DFT results

orthorhombic MgCdZn2O4 (Amm2, #38) | DFT (LDA) | electron effective mass: 0.16 m0
Sn2SiGeO8 (I-4) | DFT (PBE) | electron effective mass: 0.19 m0
trigonal In2AlGaTe4 (P3m1, #156) | PBE+D3(BJ) | electron effective mass: 0.48 m0
orthorhombic In4Se3S (Pmn2_1, #31), freestanding sheet, 1 ML | PBE+D3(BJ) | electron effective mass: 0.20 m0
Hf3ZrSSe7 (Cm) | PW91 (remark: doubtful: the gap is so narrow that the bands may be inverted) | electron effective mass: 0.40 m0
2H β-gallium selenide, freestanding sheet, 3L | r2SCAN+D3(BJ) (remark: doubtful) | electron effective mass: 0.15 m0
4H-lead iodide, freestanding sheet, 3L | GLLB-SC | electron effective mass: 0.28 m0
monoclinic Ta2NbVO10 (Pm, #6) | DFT (PBEsol) | electron effective mass: 2.83 m0
orthorhombic WMoS4 (Pmmn, #59), freestanding sheet, 2L | r2SCAN+rVV10 | electron effective mass: 0.42 m0
rhombohedral MgScGaO4 (R3m, #160) | DFT (PBE) | electron effective mass: 0.42 m0
cubic Ga3BP4 (P-43m, #215) | DFT (PBE) | electron effective mass: 0.28 m0
tetragonal Na2TaNbO6 (P4/m, #83) | DFT (PBEsol) | electron effective mass: 0.41 m0
monoclinic indium monoselenide, freestanding sheet, 2L | PBE+D3 | electron effective mass: 0.34 m0
Hf2Zr2S5Se3 (Cm) | DFT (r2SCAN) (remark: doubtful) | electron effective mass: 0.52 m0
monoclinic YGaAlN3 (Cm, #8) | optB88-vdW | electron effective mass: 0.24 m0
orthorhombic MgZn4S4O (Imm2, #44) | DFT (PBEsol) | electron effective mass: 0.19 m0
monoclinic K4AgAuSb2 (C2/m, #12) | mBJ | electron effective mass: 0.45 m0
tetragonal Cu2GaBSe4 (I-4, #82) | DFT (LDA) | electron effective mass: 0.10 m0
orthorhombic SnGeSi2O8 (Immm, #71) | DFT (PBE) | electron effective mass: 0.31 m0
hexagonal MoSSe (P6_3mc, #186), freestanding sheet, 1 ML | DFT (r2SCAN) | electron effective mass: 0.54 m0
tetragonal Ti2CO2 (I-4m2, #119) | GLLB-SC | electron effective mass: 0.74 m0
tetragonal YScInN3 (I4mm, #107) | DFT (PBEsol) (remark: doubtful) | electron effective mass: 0.28 m0
rhombohedral ScGaIn2O6 (R3, #146) | DFT (PBEsol) | electron effective mass: 0.28 m0
orthorhombic Ga2AlAsNP (C222_1, #20) | DFT (PBE) | electron effective mass: 0.10 m0